{"compound": "H/Si0.5Ge0.5(100)-(2×1) (two H per dimer, one on each atom)", "system": "GeH4 adsorbed, lateral cell area: 1.22 nm²", "method": "r2SCAN+rVV10", "remark": "one random arrangement of the alloy", "shortest distance from the molecule's Ge to the surface's H [Å]": 3.10}